Al2 Ir3 Mn2 [I4/mmm, No. 139], (107) facet by r2SCAN meta-GGA -> workfunction 4.7 eV
Sb2 Se2 Te1 [R3m, No. 160] by r²SCAN+rVV10 -> G 21 GPa, Young's modulus E 52 GPa